formula  space group  method  result
lanthanum iridium phosphide (La2Ir5P3)  Ibam  r2SCAN  cell volume per atom 17 Å³/atom
Fe-Co-Ir compound Fe3Co2Ir  Cmmm  r2SCAN  size of the spin moment per iron atom with spin-orbit interaction included 3.18 μB; size of the spin moment per cobalt atom with spin-orbit interaction included 2.01 μB; size of the spin moment per iridium atom with spin-orbit interaction included 0.86 μB; net spin moment with SOC 13.92 μB per formula unit